First-principles data

| Crystal | System | Theory | Result |
|---|---|---|---|
| gas-phase ligand-exchange TS for NbF5 + SiH2Cl2 → NbHF4 + SiHCl2F | on the singlet surface | ωB97X-D3(BJ) | length of the Nb-F bond being cleaved 2.11 Å; MBO(Nb–F) for the breaking bond 0.35; length of the Si-H bond being cleaved 1.65 Å; MBO(Si–H) for the breaking bond 0.47; r(Nb–H) for the bond being formed 1.88 Å; forming-bond Nb-H Mayer BO 0.49 |
| reactant complex (RC) of the protolysis NbF5(g) + N2H4(g) → Nb(NH2NH)F4(g) + HF(g) | singlet spin state | ωB97X-D3(BJ) | scissile Nb–F bond distance 1.88 Å; Mayer bond order of the reaction's scissile Nb–F bond 0.90; scissile H–N bond distance 1.02 Å; Mayer bond order of the reaction's scissile H–N bond 0.98; Nb–N distance (bond formed in the reaction) 2.31 Å; Mayer bond order for the niobium–nitrogen bond established in the course of the reaction 0.52 |
| metathesis reaction NbF5 + Al(C2H5)3 → Nb(C2H5)F4 + Al(C2H5)2F in the gas phase | - | ωB97X-D3(BJ) | R_Nb–F (reacting bond in reactant 1) 1.87 Å; Mayer bond order of the first reactant's reacting niobium–fluorine bond 0.93; net charge on the Nb atom in reactant 1 by Hirshfeld partitioning 1.16 e; length of the reacting Al–C bond in the second reactant 1.96 Å; Mayer's bond order for the reacting aluminum-carbon bond in the second-listed reactant 1.03; Hirshfeld charge on Al in the second reactant 0.57 e |
| gaseous NbF2Cl3⁻ | doublet, anion of: trichlorodifluoroniobium | ωB97X-D3(BJ) | distance from central Nb to ligand F 1.870 Å; center-to-ligand d_min(Nb–Cl) 2.338 Å; largest Nb–Cl separation between centre and ligand 2.422 Å; smallest Cl–Nb–Cl valence angle 92 deg; maximum Cl–Nb–Cl valence angle 175 deg; min ∠Cl-Nb-F 89 deg |